Calculated properties

At the DFT (r2SCAN) level, La3TeS2 (space group I4/mmm, tetragonal) (remark: doubtful: the cell and its end members may not have kept one structure) shows a formation energy referenced to the Fm-3m phases of LaTe and LaS of 98.70 meV per atom.